Crystal	Space group	Case	Theory	Result
Rb3CaSn2Cl9	P-3m1	119Sn Mössbauer spectrum	r2SCAN+rVV10	isomeric shift of Sn referred to CaSnO3 or SnO2 4.33 mm/s; Mössbauer quadrupole splitting of tin 0.01 mm/s; Sn-site V_zz -0.114 ×10²¹ V/m²; tin electric field gradient (EFG) asymmetry parameter 0.00
ZnSnP14	Pnma	119Sn Mössbauer spectrum	r2SCAN meta-GGA	isomeric shift of Sn referred to CaSnO3 or SnO2 3.30 mm/s; Mössbauer quadrupole splitting of tin 1.64 mm/s; Sn-site V_zz -19.7 ×10²¹ V/m²; tin electric field gradient (EFG) asymmetry parameter 0.19
chalcopyrite ZnSnN2	I-42d	119Sn Mössbauer spectrum	r2SCAN meta-GGA	isomeric shift of Sn referred to CaSnO3 or SnO2 1.00 mm/s; Mössbauer quadrupole splitting of tin 0.15 mm/s; Sn-site V_zz -1.87 ×10²¹ V/m²; tin electric field gradient (EFG) asymmetry parameter 0.00
Ag3Sc3SnSe8	R-3m	119Sn Mössbauer spectrum	r2SCAN meta-GGA	isomeric shift of Sn referred to CaSnO3 or SnO2 1.43 mm/s; Mössbauer quadrupole splitting of tin 0.24 mm/s; Sn-site V_zz -2.91 ×10²¹ V/m²; tin electric field gradient (EFG) asymmetry parameter 0.00
HfTiSnO6	P42nm	119Sn Mössbauer spectrum	r2SCAN meta-GGA	isomeric shift of Sn referred to CaSnO3 or SnO2 0.05 mm/s; Mössbauer quadrupole splitting of tin 0.37 mm/s; Sn-site V_zz -4.46 ×10²¹ V/m²; tin electric field gradient (EFG) asymmetry parameter 0.26
Na3Ni2SnO6	P-1	119Sn Mössbauer spectrum	r2SCAN meta-GGA	isomeric shift of Sn referred to CaSnO3 or SnO2 0.34 mm/s; Mössbauer quadrupole splitting of tin -0.58 mm/s; Sn-site V_zz 6.73 ×10²¹ V/m²; tin electric field gradient (EFG) asymmetry parameter 0.53
Ca3Ag4Sn2	C2/m	119Sn Mössbauer spectrum	r2SCAN meta-GGA	isomeric shift of Sn referred to CaSnO3 or SnO2 1.96 mm/s; Mössbauer quadrupole splitting of tin -1.40 mm/s; Sn-site V_zz 16.9 ×10²¹ V/m²; tin electric field gradient (EFG) asymmetry parameter 0.03
YbSnI4	P2/m	119Sn Mössbauer spectrum	r2SCAN+rVV10	isomeric shift of Sn referred to CaSnO3 or SnO2 4.05 mm/s; Mössbauer quadrupole splitting of tin -0.09 mm/s; Sn-site V_zz 1.06 ×10²¹ V/m²; tin electric field gradient (EFG) asymmetry parameter 0.57
Ba4Sn2F	I4/mmm	119Sn Mössbauer spectrum	r2SCAN meta-GGA	isomeric shift of Sn referred to CaSnO3 or SnO2 1.98 mm/s; Mössbauer quadrupole splitting of tin 0.22 mm/s; Sn-site V_zz -2.69 ×10²¹ V/m²; tin electric field gradient (EFG) asymmetry parameter 0.00
CaRh3SnGe	P-6m2	119Sn Mössbauer spectrum	r2SCAN meta-GGA	isomeric shift of Sn referred to CaSnO3 or SnO2 1.65 mm/s; Mössbauer quadrupole splitting of tin 1.19 mm/s; Sn-site V_zz -14.3 ×10²¹ V/m²; tin electric field gradient (EFG) asymmetry parameter 0.00
Rb2Y2SnS6	C2/m	119Sn Mössbauer spectrum	r2SCAN+rVV10	isomeric shift of Sn referred to CaSnO3 or SnO2 1.06 mm/s; Mössbauer quadrupole splitting of tin 0.21 mm/s; Sn-site V_zz -2.41 ×10²¹ V/m²; tin electric field gradient (EFG) asymmetry parameter 0.39
Ca3Pd4Sn4	I-43m	119Sn Mössbauer spectrum	r2SCAN meta-GGA	isomeric shift of Sn referred to CaSnO3 or SnO2 1.85 mm/s; Mössbauer quadrupole splitting of tin 1.47 mm/s; Sn-site V_zz -17.8 ×10²¹ V/m²; tin electric field gradient (EFG) asymmetry parameter 0.00
BaNiPdSn2	I-4m2	119Sn Mössbauer spectrum	r2SCAN meta-GGA	isomeric shift of Sn referred to CaSnO3 or SnO2 1.95 mm/s; Mössbauer quadrupole splitting of tin -1.10 mm/s; Sn-site V_zz 13.2 ×10²¹ V/m²; tin electric field gradient (EFG) asymmetry parameter 0.20
SrIr4SnP2	P4/mmm	119Sn Mössbauer spectrum	r2SCAN meta-GGA	isomeric shift of Sn referred to CaSnO3 or SnO2 1.20 mm/s; Mössbauer quadrupole splitting of tin 0.25 mm/s; Sn-site V_zz -3.05 ×10²¹ V/m²; tin electric field gradient (EFG) asymmetry parameter 0.00
K2HfSnTe4	P2/m	119Sn Mössbauer spectrum	r2SCAN+rVV10	isomeric shift of Sn referred to CaSnO3 or SnO2 3.56 mm/s; Mössbauer quadrupole splitting of tin -0.17 mm/s; Sn-site V_zz 2.09 ×10²¹ V/m²; tin electric field gradient (EFG) asymmetry parameter 0.21
Y6Sn2BiSe3	C2/m	119Sn Mössbauer spectrum	r2SCAN+rVV10	isomeric shift of Sn referred to CaSnO3 or SnO2 1.88 mm/s; Mössbauer quadrupole splitting of tin 0.04 mm/s; Sn-site V_zz -0.50 ×10²¹ V/m²; tin electric field gradient (EFG) asymmetry parameter 0.38
Na3Cr3SnS8	R-3m	119Sn Mössbauer spectrum	r2SCAN meta-GGA	isomeric shift of Sn referred to CaSnO3 or SnO2 1.18 mm/s; Mössbauer quadrupole splitting of tin -0.08 mm/s; Sn-site V_zz 0.90 ×10²¹ V/m²; tin electric field gradient (EFG) asymmetry parameter 0.36
K2Ag2SnSe4	P2/c	119Sn Mössbauer spectrum	r2SCAN+rVV10	isomeric shift of Sn referred to CaSnO3 or SnO2 1.58 mm/s; Mössbauer quadrupole splitting of tin 0.35 mm/s; Sn-site V_zz -4.12 ×10²¹ V/m²; tin electric field gradient (EFG) asymmetry parameter 0.39
DyRhSn	P-62m	119Sn Mössbauer spectrum	r2SCAN meta-GGA	isomeric shift of Sn referred to CaSnO3 or SnO2 1.70 mm/s; Mössbauer quadrupole splitting of tin 0.70 mm/s; Sn-site V_zz -8.09 ×10²¹ V/m²; tin electric field gradient (EFG) asymmetry parameter 0.52
Ag14AuSn	Amm2	119Sn Mössbauer spectrum	r2SCAN meta-GGA	isomeric shift of Sn referred to CaSnO3 or SnO2 2.01 mm/s
Hf6NbSn2	P-62m	119Sn Mössbauer spectrum	r2SCAN meta-GGA	isomeric shift of Sn referred to CaSnO3 or SnO2 1.62 mm/s; Mössbauer quadrupole splitting of tin -0.34 mm/s; Sn-site V_zz 4.06 ×10²¹ V/m²; tin electric field gradient (EFG) asymmetry parameter 0.00
KLiSn	I4/mmm	119Sn Mössbauer spectrum	r2SCAN meta-GGA	isomeric shift of Sn referred to CaSnO3 or SnO2 2.14 mm/s; Mössbauer quadrupole splitting of tin 0.08 mm/s; Sn-site V_zz -1.02 ×10²¹ V/m²; tin electric field gradient (EFG) asymmetry parameter 0.00
Zn2Sn2SbAs3	C2	119Sn Mössbauer spectrum	r2SCAN+rVV10	isomeric shift of Sn referred to CaSnO3 or SnO2 1.85 mm/s; Mössbauer quadrupole splitting of tin 0.21 mm/s; Sn-site V_zz -2.50 ×10²¹ V/m²; tin electric field gradient (EFG) asymmetry parameter 0.29
CoSnAs	Pmn21	119Sn Mössbauer spectrum	r2SCAN meta-GGA	isomeric shift of Sn referred to CaSnO3 or SnO2 2.21 mm/s; Mössbauer quadrupole splitting of tin 1.48 mm/s; Sn-site V_zz -17.8 ×10²¹ V/m²; tin electric field gradient (EFG) asymmetry parameter 0.08
KSnBi	P63mc	119Sn Mössbauer spectrum	r2SCAN+rVV10	isomeric shift of Sn referred to CaSnO3 or SnO2 2.45 mm/s; Mössbauer quadrupole splitting of tin 1.08 mm/s; Sn-site V_zz -13.0 ×10²¹ V/m²; tin electric field gradient (EFG) asymmetry parameter 0.00
Ni7AlSn2As2	I4/mmm	119Sn Mössbauer spectrum	r2SCAN meta-GGA	isomeric shift of Sn referred to CaSnO3 or SnO2 2.08 mm/s; Mössbauer quadrupole splitting of tin -0.53 mm/s; Sn-site V_zz 6.40 ×10²¹ V/m²; tin electric field gradient (EFG) asymmetry parameter 0.00
Cs2Sn2Ge2O7	P-3m1	119Sn Mössbauer spectrum	r2SCAN meta-GGA	isomeric shift of Sn referred to CaSnO3 or SnO2 2.59 mm/s; Mössbauer quadrupole splitting of tin 1.91 mm/s; Sn-site V_zz -23.0 ×10²¹ V/m²; tin electric field gradient (EFG) asymmetry parameter 0.00
Sc6InSn	P4/mmm	119Sn Mössbauer spectrum	r2SCAN meta-GGA	isomeric shift of Sn referred to CaSnO3 or SnO2 1.58 mm/s; Mössbauer quadrupole splitting of tin 0.04 mm/s; Sn-site V_zz -0.48 ×10²¹ V/m²; tin electric field gradient (EFG) asymmetry parameter 0.00
Ca2YSnN	P4/mmm	119Sn Mössbauer spectrum	r2SCAN meta-GGA	isomeric shift of Sn referred to CaSnO3 or SnO2 1.67 mm/s; Mössbauer quadrupole splitting of tin 0.50 mm/s; Sn-site V_zz -6.04 ×10²¹ V/m²; tin electric field gradient (EFG) asymmetry parameter 0.00
SnAsN	P21/c	119Sn Mössbauer spectrum	r2SCAN+rVV10	isomeric shift of Sn referred to CaSnO3 or SnO2 2.53 mm/s; Mössbauer quadrupole splitting of tin 0.04 mm/s; Sn-site V_zz -0.50 ×10²¹ V/m²; tin electric field gradient (EFG) asymmetry parameter 0.70
Tl2ZnSnF6	R-3	119Sn Mössbauer spectrum	r2SCAN meta-GGA	isomeric shift of Sn referred to CaSnO3 or SnO2 4.45 mm/s; Mössbauer quadrupole splitting of tin -0.19 mm/s; Sn-site V_zz 2.25 ×10²¹ V/m²; tin electric field gradient (EFG) asymmetry parameter 0.00
Bi2SnS4	Pnma	119Sn Mössbauer spectrum	r2SCAN+rVV10	isomeric shift of Sn referred to CaSnO3 or SnO2 3.64 mm/s; Mössbauer quadrupole splitting of tin 0.90 mm/s; Sn-site V_zz -10.8 ×10²¹ V/m²; tin electric field gradient (EFG) asymmetry parameter 0.00